First-principles data

## CsAgCl2 (space group P4/nmm)
r2SCAN results
crystallographic density D_x: 4.08 g cm⁻³

## Na2Li2BaTe3 (space group P4mm)
r2SCAN results
crystallographic density D_x: 4.05 g cm⁻³
energy above the lowest-energy combination of other phases: 85 meV per atom
atomisation energy per atom: 3.10 eV/atom

## Sr2PO3F3 (space group P1)
r2SCAN results
crystallographic density D_x: 4.10 g cm⁻³
energy above the lowest-energy combination of other phases: 22 meV per atom
atomisation energy per atom: 5.48 eV/atom

## P2I7O6Cl5 (space group P1)
r2SCAN+D4 results
crystallographic density D_x: 3.36 g cm⁻³
energy above the lowest-energy combination of other phases: 72 meV per atom

## KCoN (space group P6_3/mmc)
r2SCAN results
crystallographic density D_x: 2.39 g cm⁻³
atomisation energy per atom: 3.39 eV/atom

## MnHfN2 (space group I4_1/amd)
r2SCAN+rVV10 results
crystallographic density D_x: 9.72 g cm⁻³
atomisation energy per atom: 6.33 eV/atom
density of states at the Fermi level: 0.17 per eV per atom

## MnHf(BO3)2 (space group R-3)
r2SCAN+U results
crystallographic density D_x: 5.65 g cm⁻³
energy above the lowest-energy combination of other phases: -5 meV per atom

## K4Cu3O4 (space group Immm)
r2SCAN results
crystallographic density D_x: 2.37 g cm⁻³
energy above the lowest-energy combination of other phases: 282 meV per atom
atomisation energy per atom: 3.27 eV/atom

## K4MnO3I2 (space group C2/m)
r2SCAN results
crystallographic density D_x: 2.74 g cm⁻³
energy above the lowest-energy combination of other phases: 11 meV per atom
atomisation energy per atom: 3.60 eV/atom

## HgI2 (space group Pnma)
r2SCAN+D4 results
crystallographic density D_x: 6.15 g cm⁻³
experiment: HgI2 (P42/nmc): density = 6.4 g/cm³ (300 K)

## Nb2AuC (space group P63/mmc)
r2SCAN+rVV10 results
crystallographic density D_x: 11.04 g cm⁻³
energy above the lowest-energy combination of other phases: 1 meV per atom
atomisation energy per atom: 6.75 eV/atom
density of states at the Fermi level: 0.50 per eV per atom

## TiAgZn (space group P6_3/mmc)
r2SCAN results
crystallographic density D_x: 7.78 g cm⁻³
energy above the lowest-energy combination of other phases: 121 meV per atom
atomisation energy per atom: 3.06 eV/atom
density of states at the Fermi level: 0.54 per eV per atom

## KFeIO6 (space group P312)
r2SCAN+U results
crystallographic density D_x: 3.90 g cm⁻³
energy above the lowest-energy combination of other phases: 41 meV per atom

## Cs2NiGeBr6 (space group R3m)
r2SCAN results
crystallographic density D_x: 4.41 g cm⁻³
energy above the lowest-energy combination of other phases: 21 meV per atom
atomisation energy per atom: 3.03 eV/atom

## BaCa2Br6 (space group P-31m)
PBE results
crystallographic density D_x: 3.05 g cm⁻³
energy above the lowest-energy combination of other phases: 36 meV per atom
atomisation energy per atom: 3.65 eV/atom

## LiOH·2H2O (space group P1)
r2SCAN+rVV10 results
crystallographic density D_x: 1.59 g cm⁻³
energy above the lowest-energy combination of other phases: 29 meV per atom
atomisation energy per atom: 3.68 eV/atom

## LuAgSn (space group P6_3mc)
PBE results
crystallographic density D_x: 9.56 g cm⁻³
energy above the lowest-energy combination of other phases: -83 meV per atom
atomisation energy per atom: 3.79 eV/atom
density of states at the Fermi level: 0.16 per eV per atom

## BiSbTe3 (space group R3m)
r2SCAN+D4 results
crystallographic density D_x: 6.91 g cm⁻³
energy above the lowest-energy combination of other phases: 0 meV per atom

## CaBiO2I (space group Cmmm)
r2SCAN+rVV10 results
crystallographic density D_x: 6.39 g cm⁻³
energy above the lowest-energy combination of other phases: -69 meV per atom
atomisation energy per atom: 4.42 eV/atom

## Co2SiO4 (space group I-42d)
r2SCAN results
crystallographic density D_x: 4.39 g cm⁻³
atomisation energy per atom: 5.56 eV/atom
experiment: Co2SiO4 (Pnma): density = 4.63 g/cm³

## monoclinic CsSnCl3 (space group P2_1/c)
r2SCAN+rVV10 results
crystallographic density D_x: 3.59 g cm⁻³
energy above the lowest-energy combination of other phases: -19 meV per atom
atomisation energy per atom: 3.36 eV/atom
experiment: density = 3.46 g/cm³ (monoclinic, single crystal, X-ray density)

## LaOsRh2Si2 (space group Cmmm)
r2SCAN results
crystallographic density D_x: 9.82 g cm⁻³
energy above the lowest-energy combination of other phases: 90 meV per atom
atomisation energy per atom: 6.25 eV/atom
density of states at the Fermi level: 0.35 per eV per atom

## ilmenite-type NiMnO3 (space group R-3)
r2SCAN results
crystallographic density D_x: 5.78 g cm⁻³
energy above the lowest-energy combination of other phases: -54 meV per atom
atomisation energy per atom: 5.03 eV/atom

## CaNiO2Cl (space group Cmcm)
r2SCAN+U results
crystallographic density D_x: 3.45 g cm⁻³

## K2MgGe4 (space group Fddd)
r2SCAN results
crystallographic density D_x: 2.83 g cm⁻³
atomisation energy per atom: 2.82 eV/atom

## Ra2BaTeO6 (space group Pc)
r2SCAN results
crystallographic density D_x: 7.52 g cm⁻³
energy above the lowest-energy combination of other phases: 46 meV per atom
atomisation energy per atom: 4.81 eV/atom

## chalcopyrite CdSiAs2
r2SCAN results
crystallographic density D_x: 5.04 g cm⁻³
energy above the lowest-energy combination of other phases: -51 meV per atom
atomisation energy per atom: 3.07 eV/atom
experiment: density = 5.117 g/cm³ (chalcopyrite, X-ray)

## BaNiS2 (space group P4/nmm)
PBEsol results
crystallographic density D_x: 5.24 g cm⁻³
density of states at the Fermi level: 0.33 per eV per atom
experiment: density = 4.93 g/cm³ (tetragonal, single crystal, from cell volume, X-ray)

## CsAlSiO4 (space group C2/m)
r2SCAN+rVV10 results
crystallographic density D_x: 3.72 g cm⁻³
energy above the lowest-energy combination of other phases: 17 meV per atom
atomisation energy per atom: 6.03 eV/atom

## Rb3As7 (space group P-1)
r2SCAN+rVV10 results
crystallographic density D_x: 3.76 g cm⁻³
atomisation energy per atom: 2.84 eV/atom

## β-ZrNBr
vdW-DF3-opt2 results
crystallographic density D_x: 5.50 g cm⁻³
energy above the lowest-energy combination of other phases: -180 meV per atom

## SiF4 (space group I-43m)
r2SCAN+rVV10 results
crystallographic density D_x: 2.40 g cm⁻³
energy above the lowest-energy combination of other phases: -3327 meV per atom
atomisation energy per atom: 5.07 eV/atom
experiment: density = 2.18 g/cm³